Zr6CN2 (space group P-31m), neutral C_i, 27-atom supercell, referenced to the pure elements by hybrid DFT (HSE06) (remark: doubtful: it includes the strain energy of another functional's geometry) => formation enthalpy -2.24 eV
Sr3Ag11 (space group C2/m) by DFT (PBEsol) => cell length a 14.40 Å, unit-cell parameter b 9.768 Å, cell length c 4.595 Å
NbW3S6Se2 (space group P3m1) by r2SCAN+D3(BJ) => near-Fermi-level density of states (DOS, window half-width ≈ 0.4 eV) 0.202 states/eV per atom
Ga5NP4 (space group I-4) by DFT (PBEsol) => reciprocal of the direction-averaged inverse hole effective mass 0.251 m₀